1. C2H2* dissociation to CHC* and H* on Mo/Si-terminated t-MoSi2(110): optB88-vdW//rev-vdW-DF2 (remark: the same calculation in rev-vdW-DF2 missed its lab check) Ea from the adsorbed reactant 1.91 eV, apparent activation energy relative to the gas-phase reactant -1.12 eV
2. reaction SiHCl3* → SiHCl2* + Cl* on Ru/Si-terminated CsCl-type RuSi(110) precovered with 12.3 O per nm², in-plane cell area 0.97 nm²: optB88-vdW//rev-vdW-DF2 (remark: the same calculation in rev-vdW-DF2 missed its lab check on clean surfaces' barriers; the surface itself rearranges; the layer rearranges into a lower form than its reference; the layer has a lower arrangement that the search missed; the barrier may be too high, as the path starts above the reactants' lowest state; counts from the reactant's rearranged layer; the top may be too high, as its layer is in a higher form than the reactant's; the search may have missed a lower arrangement of the layer; may include a further rebuilding of the surface) Ea from the adsorbed reactant 3.01 eV
3. loss of one I atom from adsorbed CH3CH2I to the Cu(111) surface, leaving C2H5* and I*: RPBE//rev-vdW-DF2 (remark: a structure isn't fully relaxed; the reactant is unbound in this method, so this means little) Ea from the adsorbed reactant 0.51 eV
4. reaction Pt(CH2CHCH2)2* → Pt(CH2CHCH2)* + CH2CHCH2* on Si-terminated PtSi(011) (axes b < a < c) precovered with 3.8 N(CH3)2 per nm², in-plane cell area 1.58 nm²: r2SCAN+rVV10//rev-vdW-DF2 (remark: the same calculation in rev-vdW-DF2 missed its lab check on clean surfaces' barriers) Ea from the adsorbed reactant 0.28 eV, apparent activation energy relative to the gas-phase reactant -2.11 eV
5. the reaction CpH* → cyclo[CCH2CHCHCH]* + H* on Hf/N-terminated HfN(100): r2SCAN+rVV10//rev-vdW-DF2 (remark: the same calculation in rev-vdW-DF2 missed its lab check) Ea from the adsorbed reactant 1.83 eV, apparent activation energy relative to the gas-phase reactant -0.44 eV
6. the reaction SiCl2N(CH3)2* → N(CH3)2* + SiCl2* on Si-terminated Mo5Si3(110): RPBE//rev-vdW-DF2 Ea from the adsorbed reactant 0.36 eV
7. reaction Ru(CH2CHCHCH2)(PhEt)* → Ru(cyclo[C(CHCH3)CHCHCHCHCH])(CH2CHCHCH2)* + H* on Ru(0001) precovered with 7.5 CO per nm², 1.59 nm² cell, PhEt: ethylbenzene: optB88-vdW//rev-vdW-DF2 (remark: the same calculation in rev-vdW-DF2 missed its lab check on clean surfaces' barriers; an adsorbate's ring lies on the surface, and has nearly left its metal; an adsorbed state may be short-lived) Ea from the adsorbed reactant 0.74 eV
8. the reaction NH3* → NH2* + H* on Ir(111) precovered with 2.5 Me-amd per nm², 1.61 nm² cell, Me-amd: N,N'-dimethylacetamidinate: optB88-vdW//rev-vdW-DF2 (remark: the same calculation in rev-vdW-DF2 missed its lab check on clean surfaces' barriers) Ea from the adsorbed reactant 1.09 eV, activation energy of the reverse reaction from the separately adsorbed products 0.89 eV